r²SCAN+SOC gives CrB-type YGe (r2SCAN structure, axes c < a < b) a ballistic conductance per unit area across the (001) plane of 0.678 ×10¹⁵ S/m², a ballistic conductance per unit area across the (100) plane of 0.172 ×10¹⁵ S/m², a ballistic conductance per unit area across the (010) plane of 0.272 ×10¹⁵ S/m², a ballistic conductance per unit area across the (110) plane of 0.196 ×10¹⁵ S/m², a ballistic conductance per unit area across the (101) plane of 0.509 ×10¹⁵ S/m² and a ballistic conductance per unit area across the (011) plane of 0.640 ×10¹⁵ S/m².
LAK gives A15 V3Co (r2SCAN structure) a ballistic conductance per unit area across the (001) plane of 0.495 ×10¹⁵ S/m², a ballistic conductance per unit area across the (110) plane of 0.498 ×10¹⁵ S/m² and a ballistic conductance per unit area across the (111) plane of 0.512 ×10¹⁵ S/m².
r²SCAN+SOC gives MnP-type IrSi in Pnma (r2SCAN structure, axes b < a < c) (remark: the lattice has imaginary phonons at 295 K in one or more functionals) a ballistic conductance per unit area across the (001) plane of 0.304 ×10¹⁵ S/m², a ballistic conductance per unit area across the (100) plane of 0.186 ×10¹⁵ S/m², a ballistic conductance per unit area across the (010) plane of 0.681 ×10¹⁵ S/m², a ballistic conductance per unit area across the (110) plane of 0.593 ×10¹⁵ S/m², a ballistic conductance per unit area across the (101) plane of 0.242 ×10¹⁵ S/m² and a ballistic conductance per unit area across the (011) plane of 0.630 ×10¹⁵ S/m².
r²SCAN+SOC predicts that Pt2Al3 intermetallic in P-3m1 (r2SCAN structure) has a ballistic conductance per unit area across the (0001) plane of 0.297 ×10¹⁵ S/m², a ballistic conductance per unit area across the (10-10) plane of 0.471 ×10¹⁵ S/m², a ballistic conductance per unit area across the (11-20) plane of 0.478 ×10¹⁵ S/m² and a ballistic conductance per unit area across the (10-11) plane of 0.422 ×10¹⁵ S/m².
r2SCAN meta-GGA gives CaRu2As2 in I4/mmm (r2SCAN structure) a ballistic conductance per unit area across the (001) plane of 0.437 ×10¹⁵ S/m², a ballistic conductance per unit area across the (100) plane of 0.323 ×10¹⁵ S/m², a ballistic conductance per unit area across the (110) plane of 0.312 ×10¹⁵ S/m², a ballistic conductance per unit area across the (101) plane of 0.339 ×10¹⁵ S/m² and a ballistic conductance per unit area across the (111) plane of 0.323 ×10¹⁵ S/m².
HSE06 hybrid DFT gives scandium monogermanide in Cmcm (r2SCAN structure, axes c < a < b) a ballistic conductance per unit area across the (001) plane of 0.780 ×10¹⁵ S/m², a ballistic conductance per unit area across the (100) plane of 0.222 ×10¹⁵ S/m², a ballistic conductance per unit area across the (010) plane of 0.316 ×10¹⁵ S/m², a ballistic conductance per unit area across the (110) plane of 0.246 ×10¹⁵ S/m², a ballistic conductance per unit area across the (101) plane of 0.580 ×10¹⁵ S/m² and a ballistic conductance per unit area across the (011) plane of 0.733 ×10¹⁵ S/m².
r2SCAN meta-GGA predicts that Sr2Pb3 intermetallic in P4/mbm (r2SCAN structure) has a ballistic conductance per unit area across the (001) plane of 0.268 ×10¹⁵ S/m², a ballistic conductance per unit area across the (100) plane of 0.342 ×10¹⁵ S/m², a ballistic conductance per unit area across the (110) plane of 0.322 ×10¹⁵ S/m², a ballistic conductance per unit area across the (101) plane of 0.346 ×10¹⁵ S/m² and a ballistic conductance per unit area across the (111) plane of 0.354 ×10¹⁵ S/m².
LAK gives CuAu-type LiBi (remark: not checked against measurements) a ballistic conductance per unit area across the (001) plane of 0.434 ×10¹⁵ S/m², a ballistic conductance per unit area across the (100) plane of 0.768 ×10¹⁵ S/m², a ballistic conductance per unit area across the (110) plane of 0.868 ×10¹⁵ S/m², a ballistic conductance per unit area across the (101) plane of 0.710 ×10¹⁵ S/m², a ballistic conductance per unit area across the (111) plane of 0.835 ×10¹⁵ S/m² and a mean ballistic G/A, averaged over all planes of 0.747 ×10¹⁵ S/m².
DFT (PBEsol) predicts that LiPdAl2 intermetallic in Fm-3m (r2SCAN structure) has a ballistic conductance per unit area across the (001) plane of 0.675 ×10¹⁵ S/m², a ballistic conductance per unit area across the (110) plane of 0.685 ×10¹⁵ S/m² and a ballistic conductance per unit area across the (111) plane of 0.727 ×10¹⁵ S/m².
HSE06 hybrid DFT predicts that Ca2In intermetallic in Pnma (r2SCAN structure, axes b < a < c) has a ballistic conductance per unit area across the (001) plane of 0.140 ×10¹⁵ S/m², a ballistic conductance per unit area across the (100) plane of 0.209 ×10¹⁵ S/m², a ballistic conductance per unit area across the (010) plane of 0.193 ×10¹⁵ S/m², a ballistic conductance per unit area across the (110) plane of 0.189 ×10¹⁵ S/m², a ballistic conductance per unit area across the (101) plane of 0.181 ×10¹⁵ S/m² and a ballistic conductance per unit area across the (011) plane of 0.179 ×10¹⁵ S/m².
r²SCAN+SOC gives LaPt4In intermetallic in F-43m (r2SCAN structure) a ballistic conductance per unit area across the (001) plane of 0.302 ×10¹⁵ S/m², a ballistic conductance per unit area across the (110) plane of 0.314 ×10¹⁵ S/m² and a ballistic conductance per unit area across the (111) plane of 0.311 ×10¹⁵ S/m².
r2SCAN meta-GGA predicts that YGa2 intermetallic in P6/mmm (r2SCAN structure) (remark: the lattice has imaginary phonons at 295 K in one or more functionals) has a ballistic conductance per unit area across the (0001) plane of 0.402 ×10¹⁵ S/m², a ballistic conductance per unit area across the (10-10) plane of 0.496 ×10¹⁵ S/m², a ballistic conductance per unit area across the (11-20) plane of 0.495 ×10¹⁵ S/m² and a ballistic conductance per unit area across the (10-11) plane of 0.478 ×10¹⁵ S/m².
HSE06 hybrid DFT gives Th3P4-type La3Te4 (r2SCAN structure) (remark: without dispersion, so weakly bound layers or chains may lie too far apart) a ballistic conductance per unit area across the (001) plane of 0.252 ×10¹⁵ S/m², a ballistic conductance per unit area across the (110) plane of 0.255 ×10¹⁵ S/m² and a ballistic conductance per unit area across the (111) plane of 0.265 ×10¹⁵ S/m².
LAK predicts that NbBe12 intermetallic in I4/mmm (r2SCAN structure) has a ballistic conductance per unit area across the (001) plane of 0.604 ×10¹⁵ S/m², a ballistic conductance per unit area across the (100) plane of 0.387 ×10¹⁵ S/m², a ballistic conductance per unit area across the (110) plane of 0.408 ×10¹⁵ S/m², a ballistic conductance per unit area across the (101) plane of 0.558 ×10¹⁵ S/m² and a ballistic conductance per unit area across the (111) plane of 0.528 ×10¹⁵ S/m².
r2SCAN meta-GGA predicts that La7Rh3 in P63mc (r2SCAN structure) has a ballistic conductance per unit area across the (0001) plane of 0.299 ×10¹⁵ S/m², a ballistic conductance per unit area across the (10-10) plane of 0.234 ×10¹⁵ S/m², a ballistic conductance per unit area across the (11-20) plane of 0.236 ×10¹⁵ S/m² and a ballistic conductance per unit area across the (10-11) plane of 0.285 ×10¹⁵ S/m².
r2SCAN meta-GGA predicts that Li2PtGa intermetallic in F-43m (r2SCAN structure) has a ballistic conductance per unit area across the (001) plane of 0.902 ×10¹⁵ S/m², a ballistic conductance per unit area across the (110) plane of 0.856 ×10¹⁵ S/m² and a ballistic conductance per unit area across the (111) plane of 0.851 ×10¹⁵ S/m².
r2SCAN meta-GGA gives LiRhIn2 intermetallic in Fm-3m (r2SCAN structure) a ballistic conductance per unit area across the (001) plane of 0.804 ×10¹⁵ S/m², a ballistic conductance per unit area across the (110) plane of 0.770 ×10¹⁵ S/m² and a ballistic conductance per unit area across the (111) plane of 0.802 ×10¹⁵ S/m².
r²SCAN+SOC predicts that SrIn intermetallic in Fdd2 (r2SCAN structure, axes c < a < b) (remark: its Fermi surface is small, so slight doping could change this greatly) has a ballistic conductance per unit area across the (111) plane of 0.0500 ×10¹⁵ S/m².
HSE06 hybrid DFT predicts that CaPt5 intermetallic in P6/mmm (r2SCAN structure) has a ballistic conductance per unit area across the (0001) plane of 0.743 ×10¹⁵ S/m², a ballistic conductance per unit area across the (10-10) plane of 0.525 ×10¹⁵ S/m², a ballistic conductance per unit area across the (11-20) plane of 0.536 ×10¹⁵ S/m² and a ballistic conductance per unit area across the (10-11) plane of 0.724 ×10¹⁵ S/m².
RPBE predicts that hexagonal close-packed rhenium (remark: not checked against measurements; the lattice has imaginary phonons at 295 K in one or more functionals) has a ballistic conductance per unit area across the (0001) plane of 1.49 ×10¹⁵ S/m², a ballistic conductance per unit area across the (10-10) plane of 1.10 ×10¹⁵ S/m², a ballistic conductance per unit area across the (11-20) plane of 1.10 ×10¹⁵ S/m², a ballistic conductance per unit area across the (10-11) plane of 1.20 ×10¹⁵ S/m² and a mean ballistic G/A, averaged over all planes of 1.23 ×10¹⁵ S/m².
r2SCAN meta-GGA gives π-phase Mg3FeAl9Si5 (r2SCAN structure) a ballistic conductance per unit area across the (0001) plane of 0.242 ×10¹⁵ S/m², a ballistic conductance per unit area across the (10-10) plane of 0.248 ×10¹⁵ S/m², a ballistic conductance per unit area across the (11-20) plane of 0.252 ×10¹⁵ S/m² and a ballistic conductance per unit area across the (10-11) plane of 0.251 ×10¹⁵ S/m².
DFT (PBEsol) predicts that epsilon1-copper germanide (r2SCAN structure, axes a < c < b) has a ballistic conductance per unit area across the (001) plane of 0.690 ×10¹⁵ S/m², a ballistic conductance per unit area across the (100) plane of 0.817 ×10¹⁵ S/m², a ballistic conductance per unit area across the (010) plane of 0.808 ×10¹⁵ S/m², a ballistic conductance per unit area across the (110) plane of 0.838 ×10¹⁵ S/m², a ballistic conductance per unit area across the (101) plane of 0.787 ×10¹⁵ S/m² and a ballistic conductance per unit area across the (011) plane of 0.739 ×10¹⁵ S/m².
DFT (PBEsol) gives alpha′-Ag3In (r2SCAN structure) a ballistic conductance per unit area across the (001) plane of 0.791 ×10¹⁵ S/m², a ballistic conductance per unit area across the (110) plane of 0.841 ×10¹⁵ S/m² and a ballistic conductance per unit area across the (111) plane of 0.825 ×10¹⁵ S/m².
TASK gives Pd2B in Pnnm (remark: not checked against measurements) a ballistic conductance per unit area across the (001) plane of 0.444 ×10¹⁵ S/m², a ballistic conductance per unit area across the (100) plane of 0.597 ×10¹⁵ S/m², a ballistic conductance per unit area across the (010) plane of 0.859 ×10¹⁵ S/m², a ballistic conductance per unit area across the (110) plane of 0.699 ×10¹⁵ S/m², a ballistic conductance per unit area across the (101) plane of 0.531 ×10¹⁵ S/m² and a ballistic conductance per unit area across the (011) plane of 0.554 ×10¹⁵ S/m².